Calculations on Ho2RhGe2 (C2/m) with r2SCAN yield an elastic stiffness constant C46 of 9.9 GPa. Calculations on Zn2MoO4(TeO3) (P21) with r2SCAN yield an elastic stiffness constant C44 of 28.4 GPa, an elastic stiffness constant C55 of 25.2 GPa, an elastic stiffness constant C66 of 29.8 GPa, an elastic stiffness constant C15 of 8.2 GPa, an elastic stiffness constant C25 of 10.4 GPa and an elastic stiffness constant C35 of 9.9 GPa. Calculations on chlorapatite (Ca₅(PO₄)₃Cl) (P6₃/m) with r2SCAN yield an elastic stiffness constant C11 of 120 GPa, an elastic stiffness constant C12 of 29.2 GPa, an elastic stiffness constant C13 of 67.0 GPa, an elastic stiffness constant C33 of 182 GPa and an elastic stiffness constant C44 of 44.3 GPa. Calculations on ScZrGa₄ intermetallic (Imm2) with r2SCAN yield an elastic stiffness constant C11 of 195 GPa, an elastic stiffness constant C12 of 73.6 GPa, an elastic stiffness constant C13 of 71.6 GPa, an elastic stiffness constant C22 of 188 GPa, an elastic stiffness constant C23 of 52.2 GPa and an elastic stiffness constant C33 of 170 GPa. With r2SCAN, we obtain for the yttrium tungsten nitride YWN₃ (Pmc2₁) an elastic stiffness constant C11 of 343 GPa, an elastic stiffness constant C12 of 181 GPa, an elastic stiffness constant C13 of 130 GPa, an elastic stiffness constant C22 of 270 GPa, an elastic stiffness constant C23 of 71.1 GPa and an elastic stiffness constant C33 of 202 GPa. Calculations on the yttrium palladium antimonide Y₂Pd₆Sb₃ (P6̄2m) with r2SCAN yield an elastic stiffness constant C11 of 137 GPa, an elastic stiffness constant C12 of 104 GPa, an elastic stiffness constant C13 of 80.4 GPa, an elastic stiffness constant C33 of 145 GPa and an elastic stiffness constant C44 of 29.5 GPa. Calculations on the strontium iridium tantalum oxide Sr₂IrTaO₆ (Fm3̄m) with r2SCAN yield an elastic stiffness constant C11 of 403 GPa, an elastic stiffness constant C12 of 94.7 GPa and an elastic stiffness constant C44 of 55.9 GPa. Calculations on Hf₂Ni₃Au intermetallic (P4mm) with r2SCAN yield an elastic stiffness constant C11 of 223 GPa, an elastic stiffness constant C12 of 152 GPa, an elastic stiffness constant C13 of 130 GPa, an elastic stiffness constant C33 of 287 GPa, an elastic stiffness constant C44 of 56.4 GPa and an elastic stiffness constant C66 of 112 GPa. With r2SCAN, we obtain for the strontium copper zirconium selenide Sr₂Cu₂ZrSe₅ (C2/m) an elastic stiffness constant C46 of 6.4 GPa. Calculations on the calcium magnesium selenide CaMg₂Se₃ (Immm) with r2SCAN yield an elastic stiffness constant C11 of 118 GPa, an elastic stiffness constant C12 of 29.5 GPa, an elastic stiffness constant C13 of 35.3 GPa, an elastic stiffness constant C22 of 115 GPa, an elastic stiffness constant C23 of 29.6 GPa and an elastic stiffness constant C33 of 118 GPa. Calculations on eldfellite (NaFe(SO₄)₂) with r2SCAN+U yield an elastic stiffness constant C46 of -9.8 GPa. Calculations on the yttrium rhodium iridium germanide Y₂RhIr₄Ge₃ (P4̄m2) with r2SCAN yield an elastic stiffness constant C11 of 248 GPa, an elastic stiffness constant C12 of 129 GPa, an elastic stiffness constant C13 of 159 GPa, an elastic stiffness constant C33 of 270 GPa, an elastic stiffness constant C44 of 50.2 GPa and an elastic stiffness constant C66 of 73.0 GPa. With r2SCAN+rVV10, we obtain for C₁₂H₈CuN₈NiO₄ (C2/c) an elastic stiffness constant C46 of -6.3 GPa. With r2SCAN, we obtain for the copper scandium oxide Cu₅Sc₅O₁₃ (P1) an elastic stiffness constant C11 of 227 GPa, an elastic stiffness constant C12 of 103 GPa, an elastic stiffness constant C13 of 99.9 GPa, an elastic stiffness constant C22 of 327 GPa, an elastic stiffness constant C23 of 108 GPa and an elastic stiffness constant C33 of 212 GPa. Calculations on YRh₃In₂ intermetallic (P3̄m1) with r2SCAN yield an elastic stiffness constant C11 of 242 GPa, an elastic stiffness constant C12 of 109 GPa, an elastic stiffness constant C13 of 100 GPa, an elastic stiffness constant C33 of 245 GPa, an elastic stiffness constant C44 of 53.2 GPa and an elastic stiffness constant C14 of 12.6 GPa. Calculations on Tb10B2Br15 (P-1) with r2SCAN+rVV10 yield an elastic stiffness constant C44 of 30.8 GPa, an elastic stiffness constant C55 of 16.2 GPa, an elastic stiffness constant C66 of 17.8 GPa, an elastic stiffness constant C14 of 2.8 GPa, an elastic stiffness constant C15 of -2.2 GPa and an elastic stiffness constant C16 of -4.0 GPa.